First-principles data

- rock-salt titanium carbide: MS2 bulk modulus B 267 GPa; vs measured: bulk modulus 242 GPa (NaCl structure, from elastic constants)
- cesium silver bismuth chloride double perovskite (Fm$\bar{3}$m): DFT-PBE bulk modulus B 23 GPa